CsSrVBr<sub>6</sub> [P312, trigonal] by r²SCAN+U+rVV10 -> formation enthalpy -1.7 eV/atom
Zr<sub>3</sub>NiIr<sub>2</sub>Al<sub>3</sub> [P-62m, hexagonal] by r2SCAN -> unscreened plasma energy of the conduction electrons 3.58 eV, minimum unscreened plasma energy over polarizations 1.72 eV, lowest plasmon energy 16.78 eV, solar absorptance of an opaque sample 42 %, fraction of daylight transmitted by a 10-nm-thick film 17 %, hyperbolic bandwidth 0.00 eV
BaSrPdF6 [Aea2] by r2SCAN -> elastic tensor component C<sub>11</sub> 83.7 GPa, elastic tensor component C<sub>12</sub> 52.2 GPa, elastic tensor component C<sub>13</sub> 52.5 GPa, elastic tensor component C<sub>22</sub> 83.4 GPa, elastic tensor component C<sub>23</sub> 52.7 GPa, elastic tensor component C<sub>33</sub> 113 GPa
GdPuCl<sub>6</sub> [C2, monoclinic] by r²SCAN+rVV10 -> energy above the convex hull 84 meV/atom, cohesive energy of the solid 4.50 eV/atom, density ρ 4.08 g cm⁻³, SOC-corrected formation energy -2.505 eV/atom
4H-niobium diselenide by r²SCAN+rVV10 -> Nb 4d projected DOS at the Fermi level (states/eV per Nb atom) 0.77, Se 4p projected DOS at the Fermi level (states/eV per Se atom) 0.099
Ca<sub>8</sub>In<sub>3</sub> [P-1, triclinic] by r2SCAN -> net magnetization 0.1 μB per atom
La2TiIr4P3 [P-4m2] by r2SCAN -> V/N 17 Å³ per atom
C<sub>14</sub>H<sub>15</sub>ClN<sub>2</sub>O [P-1, triclinic] by r²SCAN+rVV10 shifted to the HSE06 gap -> n(0) 1.90, high-frequency dielectric constant 3.61, refractive index at a wavelength of 589 nm 2.02, optical anisotropy Δn in the long-wavelength limit 0.527, birefringence at 589 nm 0.643, V-number 6.7
Tl<sub>2</sub>GaNp<sub>3</sub>O<sub>12</sub> [P-1, triclinic] by r²SCAN+U -> Tl-site V<sub>zz</sub> -7.04 ×10²¹ V/m², Tl quadrupolar asymmetry parameter η<sub>Q</sub> 0.64, Ga-site V<sub>zz</sub> 4.11 ×10²¹ V/m², Ga quadrupolar asymmetry parameter η<sub>Q</sub> 0.62, Ga NQCC (absolute value) 17.0 MHz, highest-frequency Ga NQR line 9.02 MHz
SrRhSi [P4/nmm, tetragonal] by r²SCAN+rVV10 -> D(E<sub>F</sub>) 0.43 per eV per atom
AlCrO<sub>4</sub> [Cmmm, orthorhombic] by HSE06 -> computed band-gap energy 0.7 eV
K<sub>2</sub>CoI<sub>5</sub> [I4mm, tetragonal] by r²SCAN+U+rVV10 -> shortest Co–I distance 2.68 Å, shortest K–I distance 3.73 Å
CaNiSn [Pnma, orthorhombic] by r2SCAN -> imaginary part of the interband dielectric function at 3 eV 7.9, imaginary part of the interband dielectric function at 5 eV 5.1
MgIrPdIn [F-43m, cubic] by r2SCAN -> shortest Ir–In distance 2.76 Å, shortest Mg–Pd distance 2.76 Å
plutonium beryllide (PuBe<sub>13</sub>) [Fm-3c, cubic] by r2SCAN -> D(E<sub>F</sub>) 0.22 per eV per atom
CsBaCr<sub>3</sub>F<sub>12</sub> [C2/c, monoclinic] by HSE06 -> max. abs. magnetic moment per Cr atom (within atomic spheres) 2.39 μ_B
IrCu3Al6 [P3m1] by r2SCAN (remark: metallic, and in good metals electrons carry most of the heat) -> ratio of bulk modulus to shear modulus 1.53, v<sub>l</sub> 6.33 km/s, transverse wave speed c<sub>T</sub> 3.74 km/s, average elastic wave velocity v<sub>m</sub> 4.14 km/s, Debye characteristic temperature 501 K, minimum lattice thermal conductivity 1.3 W m⁻¹ K⁻¹
NiAuIn<sub>2</sub> [P-3m1, trigonal] by r2SCAN -> K<sub>0</sub> 98 GPa
Nd<sub>2</sub>Fe<sub>17</sub>N<sub>3</sub> [R-3m, rhombohedral] by r2SCAN -> formation enthalpy -0.2 eV/atom
NpMn<sub>2</sub> [Fd-3m, cubic] by r2SCAN -> Np-site V<sub>zz</sub> 0.00 ×10²¹ V/m², Mn-site V<sub>zz</sub> -4.07 ×10²¹ V/m², Mn quadrupolar asymmetry parameter η<sub>Q</sub> 0.00, Mn NQCC (absolute value) 32.5 MHz, highest-frequency Mn NQR line 9.74 MHz
AgHgPS<sub>4</sub> [Pc, monoclinic] by r2SCAN -> ratio of bulk modulus to shear modulus 2.13, v<sub>l</sub> 3.37 km/s, transverse wave speed c<sub>T</sub> 1.81 km/s, average elastic wave velocity v<sub>m</sub> 2.02 km/s, Debye characteristic temperature 214 K, minimum lattice thermal conductivity 0.49 W m⁻¹ K⁻¹
SrCaZn [P4/nmm, tetragonal] by r2SCAN -> imaginary part of the interband dielectric function at 0.5 eV 59, imaginary part of the interband dielectric function at 0.75 eV 28, imaginary part of the interband dielectric function at 1 eV 18, imaginary part of the interband dielectric function at 1.25 eV 17, imaginary part of the interband dielectric function at 1.5 eV 16, imaginary part of the interband dielectric function at 2 eV 6.2
PdAgAu [C2] by r2SCAN -> density of states at the Fermi level with spin-orbit coupling 0.31 per eV per atom
FeNi<sub>12</sub>Ga<sub>3</sub> [P4/mmm, tetragonal] by r2SCAN -> fractional change in magnetic moment per fractional change in volume 0.74, bulk modulus (K) 204 GPa
BaSrAgBi [F-43m, cubic] by r²SCAN+rVV10 -> computed band-gap energy 0.2 eV
Y2CuInTe4 [Cmcm] by r²SCAN+rVV10 -> average electron effective mass 0.51 mₑ
As<sub>2</sub>Se<sub>2</sub>Cl [P-1, triclinic] by r²SCAN+rVV10 -> mean atoms-in-molecules (AIM) charge on As 0.62 e, mean atoms-in-molecules (AIM) charge on Se -0.37 e, mean atoms-in-molecules (AIM) charge on Cl -0.50 e
Y<sub>2</sub>CoRhAl [Imm2, orthorhombic] by r2SCAN -> net magnetization 0.0 μB per atom
Ca<sub>2</sub>IrPdSn<sub>4</sub> [Amm2, orthorhombic] by r2SCAN -> elastic tensor component C<sub>11</sub> 100 GPa, elastic tensor component C<sub>12</sub> 81.9 GPa, elastic tensor component C<sub>13</sub> 40.1 GPa, elastic tensor component C<sub>22</sub> 141 GPa, elastic tensor component C<sub>23</sub> 42.2 GPa, elastic tensor component C<sub>33</sub> 102 GPa
C<sub>24</sub>H<sub>28</sub>N<sub>4</sub>O<sub>14</sub> [P1, triclinic] by r²SCAN+rVV10 -> formation enthalpy -0.4 eV/atom
Li<sub>3</sub>Pd<sub>2</sub>Sb [I4<sub>1</sub>/amd, tetragonal] by r2SCAN -> density of states at the Fermi level with spin-orbit coupling 0.23 per eV per atom
MgCoGe<sub>2</sub>O<sub>6</sub> [P-1, triclinic] by r²SCAN+U shifted to the HSE06 gap -> n(0) 1.84, high-frequency dielectric constant 3.40, refractive index at a wavelength of 589 nm 1.88, optical anisotropy Δn in the long-wavelength limit 0.029, birefringence at 589 nm 0.030, V-number 36